DFT results

| Formula | Case | Theory | Remark | Result |
|---|---|---|---|---|
| clean Pt(111) surface | full inhibitor layer of bis(dimethylamino)dimethylsilane (bound by SiMe2(NMe2)2 → SiC6H17N2* + ½ H2), lateral cell area 1.67 nm², 1.2 molecules per square nanometre | RPBE//r²SCAN+rVV10 | r2SCAN+rVV10 missed its lab check on layers' densities and losses; another form might fill its gaps | mean reaction energy per molecule 1.33 eV; reaction energy of putting back the most weakly held molecule 1.82 eV |
| amorphous Al2O3 with 7.2 OH per nm² | C atom (bonded to 3 H and Si; C-Si 1.88 Å; one of 2 alike) of intact adsorbed trimethyl(pyrrolidino)silane, coverage 0.90 per nm² | r²SCAN ΔSCF on r²SCAN+rVV10 geometries | not checked against measurements; one small patch, and a learned potential made the glass; the surface is metastable, as it has a lower form; a bond of the surface opens | core-level C 1s binding-energy shift (relative to C bonded to 3 H and Si in gaseous SiMe3(NC4H8)) 0.52 eV; initial-state part of the C 1s shift (relative to C bonded to 3 H and Si in gaseous SiMe3(NC4H8)) 1.26 eV; final-state (screening) part of the C 1s shift (relative to C bonded to 3 H and Si in gaseous SiMe3(NC4H8)) -0.74 eV |
| monoclinic Hf0.5Zr0.5O2 of space group P21/c doped with La at a 12.5% cation-site fraction and F at a 6.25% anion-site fraction | zero external stress, random alloy modelled by one Hf14Zr14La4O60F4 SQS | HSE06 on r²SCAN+rVV10 geometries | not checked against measurements | computed band gap (counting any defect levels) 5.6 eV |
| bare (100) face of TiN | H2O adsorbed on a full inhibitor layer of pyridine (bound by pyridine → C5H4N* + ½ H2; 4.5 per nm²), simulation cell cross-section 1.78 nm² | transition-state theory on optB88-vdW//r²SCAN+rVV10 | r2SCAN+rVV10 missed its lab check on layers' densities and losses | Arrhenius activation energy of molecular desorption (250 °C) 0.79 eV; log10 of the rate constant of molecular desorption in s⁻¹ (150 °C) 7.1; log10 of the rate constant of molecular desorption in s⁻¹ (250 °C) 8.9; log10 of the rate constant of molecular desorption in s⁻¹ (350 °C) 10.2; log10 of the rate constant of molecular desorption in s⁻¹ (450 °C) 11.0 |
| a-Si3N4 with 4.3 NH2/nm² and 4.3 NH/nm² | reaction Ru(tmm)(CO)3 → Ru(tmm)(CO)2* + CO (Ru(tmm)(CO)3 = tricarbonyl(trimethylenemethane)ruthenium) at a full inhibitor layer of HCOOH (bound by HCOOH + NH2* → CHO2* + NH3; 4.3 per nm²), cell footprint 1.16 nm², gas pressure set to 10 Pa | transition-state theory on rev-vdW-DF2//r²SCAN+rVV10 | not checked against measurements; an unconfirmed saddle; its edge-sharing tetrahedra may be unusually reactive; one patch of a glass that a learned potential made; the slab has a lower form; with estimated vibrations | Arrhenius activation energy of the reaction from the adsorbed state (250 °C) 1.72 eV; log10 of the rate constant of the reaction from the adsorbed state in s⁻¹ (250 °C) -3.2; log10 of the reverse rate constant in s⁻¹ (250 °C) 7.5; log10 of the reaction probability per collision (250 °C) -16.6 |
| formation of SiBr3 and HBr from SiBr4 and a free H atom via gas-phase abstraction | - | ωB97X-D3(BJ) | - | H-Br distance (new bond in the second product) 1.42 Å; H-Br Mayer bond order (new bond in the second product) 0.99 |
| gaseous Rh(iPr-amd)(CO)⁺ | doublet, cation of: carbonyl(N,N'-diisopropylacetamidinato)rhodium | ωB97X-D3(BJ) | - | shortest Rh-N distance (center to ligand) 1.884 Å; longest Rh-N distance (center to ligand) 2.040 Å; Rh-C distance (center to ligand) 1.929 Å; smallest C-Rh-N angle 102 degrees; largest C-Rh-N angle 168 degrees; N-Rh-N angle 66 degrees |
| gaseous TaO(NH2) | name: amidooxotantalum | B2GP-PLYP-D3(BJ)//ωB97X-D3(BJ) | - | electronic energy of the triplet relative to the singlet 0.33 eV |